DFT results

crystal	case	functional	remark	isotropic ¹⁰¹Ru hyperfine coupling a [MHz]	axial ¹⁰¹Ru hyperfine coupling b (A∥ = a + 2b) [MHz]
rutile O₂Ti	Ru substituting for Ti (Ru_Ti), charge -1, spin 1/2, about D2h symmetry, nucleus: Ru with 6 O at 2.00 to 2.05 Å, part of the defect and with the most spin	r²SCAN on HSE06 geometries	transition-metal guests' couplings missed their lab check; the orbital term is left out, and may be large	84.4	26.6
4H-CSi	Ru substituting for Si (Ru_Si), 4H polytype, charge +1, spin 1/2, on the hexagonal site of Si, about C1 symmetry, nucleus: Ru with 4 C at 1.95 to 1.97 Å, part of the defect and with the most spin	PBEsol on HSE06 geometries	transition-metal guests' couplings missed their lab check; sensitive to the k-mesh; rough, as it's sensitive to the k-mesh; the orbital term is left out, and may be large	27.1	24.5